First-principles data

| Crystal | Symmetry | Functional | Remark | Formation energy referenced to the Pmn21 phases of Pd2SnGe and Pd2PbGe [meV per atom] |
|---|---|---|---|---|
| Pd4SnPbGe2 (palladium tin lead germanide) | Cc | GGA-PBE | doubtful: it includes the strain energy of another functional's geometry | 2.614 |